## Ba2SrBr6 (P-62m)
AM05 results
mean atomic volume: 32.0 A^3/atom

## Li₃AsSe₃S (Cm)
rev-vdW-DF2 results
remark: without LO-TO splitting
highest-frequency Γ mode without LO–TO splitting: 424 cm-1

## intermetallic InCu (P6₃/mmc), at p = 5 GPa
r²SCAN+SOC results
D(E) averaged from about 0.2 eV below to about 0.2 eV above E_F: 0.416 states/eV per atom
avg. Fermi velocity v_F: 10.66 10⁵ m/s

## Sr2PtPd3 (R-3m), -1.6% biaxial strain in the (10-10) plane
hybrid DFT (HSE06) results
D(E) averaged from about 0.2 eV below to about 0.2 eV above E_F: 0.301 states/eV per atom
energy relative to the unstrained structure: 5.335 meV/atom
mean in-plane stress σ_∥ (positive = tensile): -2.610 GPa

## intermetallic Ni₃In (Pm-3m), ε_[001] = -2.4%, uniaxial
DFT (r2SCAN) results
mean atomic volume: 12.6 A^3/atom

## HfZr2TiN4 (P-6m2)
DFT (PBEsol) results
D(E) averaged from about 0.2 eV below to about 0.2 eV above E_F: 0.285 states/eV per atom
G_VRH: 156.8 GPa
Hill Young's modulus E_H: 394.3 GPa
elastic stiffness coefficient c11: 518.7 GPa
elastic stiffness coefficient c12: 151.2 GPa
elastic stiffness coefficient c13: 129.8 GPa

## zirconium carbide (Zr₃C₂) (C2/m), at the lattice parameters of Ti₃C₂
SCAN results
D(E) averaged from about 0.2 eV below to about 0.2 eV above E_F: 0.402 states/eV per atom

## SrPt₂SiAl (I-4m2)
DFT (r2SCAN) results
ab-plane electron-phonon resistivity at 300 K: 13.73 μΩ·cm
ρ_ph(300 K) along c: 54.10 μΩ·cm
electron-phonon coupling constant λ: 0.514
average distance an electron travels between collisions at 300 K: 6.893 nm

## yttrium gold copper silicide (YAuCuSi₂) (I-4m2)
DFT (PBEsol) results
computed energy gap: 0.00 eV

## cesium strontium fluoride (Cs₂SrF₄) (I4/mmm), -1% isotropic strain within the (001) plane
BLYP results
mean atomic volume: 25.5 A^3/atom

## intermetallic MgHf₂Ir₃ (P4/mmm), at the lattice parameters of MgNb₂Ir₃
r²SCAN+D3(BJ)-ATM results
D(E) averaged from about 0.2 eV below to about 0.2 eV above E_F: 0.441 states/eV per atom

## barium hexafluorostannate (BaSnF₆) (Fm-3m), -0.8% isotropic strain within the (001) plane
PBEsol+D3 results
remark: without LO-TO splitting
highest-frequency Γ mode without LO–TO splitting: 586 cm-1